Calculated properties

Calculations on the initial complex formed between RhCl3 and HBr in the gas phase before protolytic cleavage to RhBrCl2 and HCl (singlet state) with ωB97X-D3(BJ) yield a sum of Hirshfeld charges on the atoms of the first reactant of -0.21 e.
With ωB97X-D3(BJ), we obtain for the initial complex formed between RuCl4 and HCOOH in the gas phase before protolytic cleavage to Ru(HCOO)Cl3 and HCl (singlet state) a sum of Hirshfeld charges on the atoms of the first reactant of -0.13 e.